DFT results

CrTi₂Ge₂ in No. 127 / r2SCAN / distance between nearest germanium atoms 2.52 Å / nearest-neighbour Cr–Ge distance 2.53 Å / nearest-neighbour Ti–Ge distance 2.57 Å
V2PdN in R3m / r2SCAN / V 3d PDOS at E_F (states/eV/V atom) 0.88 / Pd 4d PDOS at E_F (states/eV/Pd atom) 0.38 / N 2p PDOS at E_F (states/eV/N atom) 0.043
Y₆C₃TeS₂ in No. 12 / r2SCAN / n(Y 4d) per atom summed over filled states 1.9 / n(C 2p) per atom summed over filled states 3.4 / mean energy of the filled carbon 2p states measured from the Fermi level -1.24 eV / n(Te 5s) per atom summed over filled states 1.6 / mean energy of the filled tellurium 5s states measured from the Fermi level -11.60 eV / n(Te 5p) per atom summed over filled states 4.5
TiFe₂O₅ in No. 36 / r²SCAN+U / electron density-of-states effective mass 18 mₑ / electron effective density of states (Nc) at 300 K 1.9e+21 cm^-3 / ΔE to next CB (same spin) 0.00 eV / hole mass 3.2 mₑ / density-of-states mass m_d* for holes 4.3 mₑ / hole effective density of states (Nv) at 300 K 2.2e+20 cm^-3